First-principles data

crystal  space group  case  method  remark  result
Mo growth on Mo(321) by thermal ALD with Mo(C5H5)(CO)2(NO) as the precursor and O2 followed by H2 as co-reactants  -  doses: 10 Pa for 2 s then 100 Pa for 10 s then 100 Pa for 10 s, with 5 s purges  a mean-field microkinetic model on RPBE//rev-vdW-DF2 (worse than guessing on published processes)  this model missed its lab check; every site acts as a step edge in the model; the model has no sink for the precursor's carbon, so any that stays limits growth; saturation is unsure, as dense layers rebuild the surface; no growth of Mo, with solid Mo4O11 favoured; that may be false, as this functional puts deposition too far uphill; not yet steady  net Mo growth per cycle (100 °C) 0.00 atoms/nm²
HfN  Fm-3m, no. 225  -  r2SCAN  -  Bader charge of Hf (on the site beside 6 N) 1.97 e; Bader charge of N (on the site beside 6 Hf) -1.97 e
decomposition of surface-bound CH2NH2 to surface-bound CHNH2 and hydrogen adatom on Ir(111)  -  -  RPBE//rev-vdW-DF2  not checked against measurements  reaction energy (each species adsorbed separately) -0.04 eV
InGaZnO4 (amorphous, low density, 4.75 g/cm³)  -  O atom (bonded to 3 In at 2.05 to 2.12 Å), defect-free, quenched sample 8  r2SCAN  such values missed their lab check; a learned potential made the glass  quadrupole coupling C_Q of ¹⁷O 4.48 MHz; field-gradient asymmetry η 0.62
bare Ru(0001)  -  surface Ru atom (bonded to 9 Ru, and to F of the adsorbate; level with the adsorbate-free surface's top heavy atom) beside reacted SiMe3F (split into C2H6FSi (on Ru) and CH3 (on Ru)), coverage 0.99 per nm²  RPBE ΔSCF on r²SCAN+rVV10 geometries  its lab check passed, but had no case like this; other products may be lower  core-level Ru 3d5/2 binding energy (from the Fermi level, calibrated to one measured line) 279.79 eV; core-level Ru 3d5/2 binding-energy shift (relative to the substrate's own line) -0.20 eV
gaseous MoBr4  -  -  ωB97M-V//PBE0-D3(BJ)  -  energy of the broken-symmetry singlet relative to the triplet 30.7 kJ/mol
clean p(2×2)-reconstructed Ge(100) surface with asymmetric (buckled) dimers after uptake of 1.6 HCl/nm²  -  removal of one surface atom as GeCl2(g), 1.28 nm² cell  r²SCAN+rVV10  not checked against measurements; an upper bound  removal energy (at the easiest site found, with any ligands taken from the surface) 3.96 eV
3C-SiC  -  substitutional As on the C site (AsC), in the growth that favours it most, with chemical potentials relative to the elements of -0.09 eV for As and -0.43 eV for C  r²SCAN with HSE06 band edges + a hydrogenic model with r²SCAN's band mass  not converged with the cell's size; not checked against measurements  formation energy with Fermi level at valence band top (charge 0) 3.36 eV